First-principles data

[HISS] Ag₂SiSeTe₂ (010) surface in Cmc2₁, 11.1 Å thick: electron affinity = 3.91 eV